## Fe₂₃O₃₂ in P4̄m2
r²SCAN+U results
volume: 11.0 Å³/atom

## RuAu₂Se₃ in P1̄
r²SCAN+rVV10 results
volume: 19.6 Å³/atom

## Ge₃Se₇ in C2
r²SCAN+rVV10 results
volume: 27.9 Å³/atom

## TaSn₂YN₄ in C2/m
r²SCAN+rVV10 results
volume: 16.9 Å³/atom

## Mg₃CaTe₄ in R3̄m
r²SCAN+rVV10 results
volume: 27.4 Å³/atom

## KNaBaSrIr6Ge6 in Pmm2
r²SCAN results
volume: 21.1 Å³/atom

## BiAl₅P₄ in P1, non-spin-polarized
r²SCAN+rVV10 results
volume: 22.3 Å³/atom

## AlGe₃N₅ in Pna2₁
r²SCAN results
volume: 12.1 Å³/atom

## GeNbO₃F in P2₁/c
HSE results
volume: 14.3 Å³/atom

## CrAuF₃ in P1̄
r²SCAN+U results
volume: 13.0 Å³/atom

## Y₇TbH₁₆ in Fm3̄m
r²SCAN results
volume: 11.8 Å³/atom

## Ta₆ScGe in P4/nmm
r²SCAN results
volume: 18.3 Å³/atom